Simulation summary

| Formula | Space group | System | Functional | Zero phonon line (hole capture at charge 0) [eV] | Relaxation energy (hole capture at charge 0) [eV] |
|---|---|---|---|---|---|
| MgZnSe2 | P-4m2 | Si on Zn's site, an ordered alloy | r2SCAN+rVV10 with HSE06 band edges | 1.85 | 1.29 |